First-principles data

InP, Au<sub>In</sub>, charge +1, spin 3/2, about Td symmetry, nucleus: P with 1 Au at 2.45 Å and 3 In at 2.58 Å, 2.45 Å from the atom with the most spin, mean of 4 alike
functional: PBEsol on HSE06 geometries
remark: the ground state is unsure; a mean over unlike nuclei or directions; not a gapped ground state in this method; the isotropic part lacks core polarization; in a test radical the isotropic part was over 25% off the all-electron value
A<sub>iso</sub>(³¹P): 48.9 MHz
³¹P anisotropic hyperfine coupling constant b (A∥ = a + 2b): 18.4 MHz

GaP, N<sub>P</sub>-V<sub>P</sub> complex, charge 0, spin 1/2, about C1 symmetry, nucleus: P with 4 Ga at 2.35 to 2.38 Å, 6.16 Å from the atom with the most spin
functional: HSE06
remark: this charge is never the stable one; the isotropic part lacks core polarization
A<sub>iso</sub>(³¹P): 62.9 MHz
³¹P anisotropic hyperfine coupling constant b (A∥ = a + 2b): 7.37 MHz